DFT results

## Im-3m Cs(110) on F-43m AlAs(110)
r²SCAN+rVV10 results
shortest distance across: 3.50 Å
interface dipole: -2.05 eV

## I4/m Hf5Te4(110) on P63mc ZnO(11-20)
r²SCAN+rVV10 results
shortest distance across: 1.95 Å
interface dipole: -0.98 eV

## Im-3m W(100) on P2/c InTaO4(010)
r²SCAN+rVV10 results
shortest distance across: 2.05 Å
interface dipole: 0.68 eV

## film of cation-ordered rock-salt Li<sub>3</sub>NbO<sub>4</sub>(100) on tetragonal PbTiO<sub>3</sub>(210)
r²SCAN+rVV10 results
shortest distance across: 1.91 Å
interface dipole: -0.52 eV

## P4/mbm V3B2(100) on Fm-3m NiO(100)
r²SCAN+rVV10 results
shortest distance across: 1.88 Å
interface dipole: 0.12 eV

## film of CrB-type NiB(010) on cubic CdS(100)
r²SCAN+rVV10 results
shortest distance across: 1.89 Å
interface dipole: -1.09 eV

## film of tetragonal W<sub>2</sub>B(001) on cubic C(100)
r²SCAN+rVV10 results
shortest distance across: 2.11 Å

## P21/m ZrTe3(001) on Fd-3m Gd2Ti2O7(110)
r²SCAN+rVV10 results
shortest distance across: 2.09 Å
interface dipole: 1.47 eV